Calculated properties

O$_{9}$Pb$_{3}$Ti$_{2}$Zr (space group #65), at a pressure of 4 GPa by DFT-PBE => mean electron effective mass 0.68 m_e